ωB97M-V//r2SCAN+rVV10 predicts that the reaction O-Ni(iPr-amd)* + H2O + H2O → O-Ni(OH)* + HiPr-amd + H2O (co-reactant's ligand exchange; following O-H* + Ni(iPr-amd)2 → O-Ni(iPr-amd)* + HiPr-amd; the grafted Ni is bonded to one O and one OH of the surface; iPr-amd = N,N'-diisopropylacetamidinato) on α-cristobalite SiO2(101) with 4.9 Q3 silanols (single Si-OH) per nm² (1.63 nm² slab cell) (remark: r2SCAN+rVV10 missed its lab check on barriers; a higher saddle may lie on the way; a spin crossing wasn't calculated; the reference surface isn't in its lowest form; the reference surface relaxed to a lower form) has an activation barrier (from the adsorbed state) of 0.71 eV, a transition-state energy (relative to the separated reactants) of -0.87 eV, a reverse barrier (from the adsorbed products) of 0.59 eV and an overall barrier (largest rise from any state to a later one, desorption included) of 2.21 eV.
LAK on r2SCAN geometries gives an H atom (neighbours Ga at 1.58 Å (which has 3 O), In at 2.44 Å (5 O); nearest O at 2.70 and 2.74 Å) at an O vacancy holding one H (charge +1; as H on metal; the missing O was bonded to 1 In and 2 Ga; nearest metals Ga at 1.9 Å, Ga at 2.5 Å, In at 2.6 Å, In at 2.9 Å and Ga at 3.6 Å) in amorphous In-Ga oxide (In:Ga = 2:1) (remark: such values missed their lab check, which had only other elements; a learned potential made the glass) a quadrupole coupling C_Q of ²H of 0.074 MHz and a field-gradient asymmetry η of 0.18.
rev-vdW-DF2 gives N2O on PF3/Rh(111) at a precoverage of 3.0 PF3/nm² (simulation cell of 1.01 nm² in the surface plane) a shortest bond from adsorbate N to surface Rh of 1.99 Å, a N-N bond length within the adsorbate of 1.14 Å and a N-O bond length within the adsorbate of 1.19 Å.
G0W0@ωB97X-D3(BJ)//ωB97X-D3(BJ) gives gaseous MoCl3(PMe3)2 (name: trichlorobis(trimethylphosphine)molybdenum) (remark: not checked against measurements) a binding energy of occupied level 1 (counted from the highest, with levels of like energy grouped) of 7.0 eV, a binding energy of occupied level 2 (counted from the highest, with levels of like energy grouped) of 7.5 eV, a binding energy of occupied level 3 (counted from the highest, with levels of like energy grouped) of 8.0 eV, a binding energy of occupied level 4 (counted from the highest, with levels of like energy grouped) of 9.3 eV, a binding energy of occupied level 5 (counted from the highest, with levels of like energy grouped) of 9.4 eV and a binding energy of occupied level 6 (counted from the highest, with levels of like energy grouped) of 9.6 eV.
DFT (r2SCAN) predicts that an α-In2Se3-type monolayer of AlGaSeTe2 (Te-Al-Se-Ga-Te from the bottom) (the polar form is the one with its fourfold metal below, in the reversed form with its fourfold metal above, on the polar form's lattice) (remark: not checked against measurements; the polar form is unstable) has a valence band maximum relative to the vacuum above of -4.558 eV and a conduction band minimum relative to the vacuum above of -3.455 eV.
RPBE//r2SCAN+rVV10 predicts that the reaction Ga-N-H* + SiH2Cl2 → Ga-N-SiH2Cl* + HCl (next cycle's ligand exchange; following N-H* + GaMe3 → N-GaMe2* + CH4 and then N-GaMe2* + NH3 → N-GaMe(NH2)* + CH4 and then N-GaMe(NH2)* + NH3 → N-Ga(NH2)2* + CH4; the grafted Ga is bonded to one N and one NH2 of the surface) on β-Si3N4(0001) (NH2: 6.0/nm², NH: 6.0/nm²) (periodic cell with a 1.50 nm² cross section) (remark: not checked against measurements) has an adsorption energy before reaction (negative if bound) of -0.59 eV, a reaction energy (from the separated reactants to the separated products) of 0.26 eV, a reaction energy (from the separated reactants to the separated products, at the best site found) of 0.23 eV, a reaction energy (from the separated reactants to the adsorbed products, before desorption) of -0.36 eV and a desorption energy of the gaseous product of 0.63 eV.
HISS predicts that an Al_C center in 4H-silicon carbide [P63mc] (at a cubic (k) C lattice site, total spin moment 0 μB in the +5 charge state and 1 μB in the +4 charge state) (remark: it has rearranged away from the named sites; an unsure charge correction) has a mass-weighted displacement ΔQ between the charge states (+5/+4) of 1.09 amu^½ Å and a largest displacement of an atom between the charge states (+5/+4) of 0.12 Å.
harmonic transition-state theory on r2SCAN+rVV10//rev-vdW-DF2 gives the reaction Al(N(CH3)2)3* → Al(N(CH3)2)2* + N(CH3)2* on Al-terminated θ-CuAl2(001) precovered with 15.9 Al per nm² (simulation cell of 1.83 nm² in the surface plane) (remark: the same calculation in rev-vdW-DF2 missed its lab check on clean surfaces' barriers; an adsorbed state may be short-lived; the surface itself rearranges; may be too fast, as any rise to the separated fragments isn't counted) a log10 of the forward rate constant in s⁻¹ (200 °C) of 6.9, a log10 of the forward rate constant in s⁻¹ (300 °C) of 8.0 and a log10 of the forward rate constant in s⁻¹ (400 °C) of 8.8.
a mean-field microkinetic model on rev-vdW-DF2 (worse than guessing on published processes) predicts that ABC-type thermal ALD of W on W(110) (A = W(C6H6)2, B = O2, C = CH3OH) (doses: 10 Pa for 2 s then 100 Pa for 10 s then 100 Pa for 10 s, with 5 s purges) (remark: this model missed its lab check; the model has no sink for the precursor's carbon, so any that stays limits growth; saturation is unsure, as dense layers rebuild the surface; no growth of W; that may be false, as this functional puts deposition too far uphill; the lack of growth may be false, as a ligand can't leave in the model) has a net W growth per cycle (200 °C) of 0.016 atoms/nm².
DFT (r2SCAN) predicts that Cl_O in the TiN(001)–m-HfO2(010)–TiN(001) capacitor stack with 3.7 surplus O per nm² (within the monoclinic HfO2 layer, d = 10.2 Å from the electrode's outermost plane, interface 1, 3 Hf neighbours, 9.4×10¹³ cm^-2) (remark: one site in one model; includes a wider rearrangement of the stack; not checked against measurements) has a formation energy at the electrode's Fermi level (against Cl2 molecules and O2 molecules) of 4.56 eV.
ωB97M-V/SMD//B3LYP-D4 with no outer waters predicts that the aqueous conversion of [Sn(NH3)(OH)(H2O)2]⁺ (distorted seesaw, singlet) to [Sn(NH3)(OH)(H2O)]⁺ (trigonal pyramidal, singlet) (balanced by liquid water) (remark: not checked against measurements) has a standard Gibbs energy change at 25 °C of 5.0 kJ/mol.
HSE06//r2SCAN+rVV10 gives the reaction 1/2 Br2(g) → Br(surface) on initially bare InP(110), after adsorbing 12.2 Br per nm² (1.47 nm² cell) (remark: r2SCAN+rVV10 missed its lab check on metals; a rebuilt layer, which a real surface needn't reach) a mean reaction energy (from zero up to this coverage) of -1.16 eV and a mean reaction energy (from 10.9 per nm² up to this coverage) of -0.95 eV.
BEEF-vdW on rev-vdW-DF2 geometries predicts that an ordered monolayer of the alcohol C10H5F17O (R-OH → RO* + ½ H2, R = 1H,1H,2H,2H-perfluorodecyl) on pristine Ru(0001) (remark: this kind of calculation missed its lab check) has a packing density with the lowest energy per molecule (out of 2.27, 2.65 and 3.17) of 2.65 molecules/nm².
optB88-vdW on rev-vdW-DF2 geometries predicts that an ordered monolayer of the carboxylic acid C13H10O2 (R-COOH → RCOO* + ½ H2, R = biphenyl-4-yl) on bare Au(111) (4.58 molecules per nm², 2 per cell) (remark: not checked against measurements; noisy by about 0.05 eV; without the herringbone reconstruction) has a work function of the uncoated surface of 5.49 eV.
rev-vdW-DF2 gives MoH2Cp2 adsorbed on Si-terminated tetragonal MoSi2(112) precovered with 4.8 CH3 per nm² (simulation cell of 1.65 nm² in the surface plane) a net Bader charge on the adsorbate of 0.07 e, a work function change on adsorption of -0.25 eV and a highest harmonic wavenumber of the adsorbate of 3170 cm-1.
dielectric-dependent range-separated hybrid r2SCAN predicts that arsenic adatom on a free-standing trigonal-prismatic (2H) MoS2 monolayer (remark: the same atoms are lower as another defect; such values missed their lab check) has a transition level above valence band (+1/0) of 1.00 eV, a transition level below conduction band (+1/0) of 1.75 eV, a transition level relative to the vacuum level (+1/0) of -5.65 eV, a transition level above valence band (0/-1) of 2.35 eV, a transition level below conduction band (0/-1) of 0.40 eV and a transition level relative to the vacuum level (0/-1) of -4.31 eV.